Simulation summary

We ran r²SCAN+rVV10 on tetragonal La2CoInBi (space group #123) and found that its stiffness coefficient c11 is 82.1 GPa, its stiffness coefficient c12 is 54.6 GPa, its stiffness coefficient c13 is 36.3 GPa, its stiffness coefficient c33 is 173 GPa, its stiffness coefficient c44 is 35.6 GPa and its stiffness coefficient c66 is 30.0 GPa.